Simulation summary

Cu1 Li1 Mn2 P2 in #115 (transition: Néel) was studied in r²SCAN fit to orders, Monte Carlo, where its Néel temperature T_N from a fit to the energies of magnetic orderings equals 773 K.
Cr1 Mn1 Rb1 S2 in #67 (transition: Néel) was studied in r²SCAN fit to orders, Monte Carlo, where its Néel temperature T_N from a fit to the energies of magnetic orderings equals 647 K.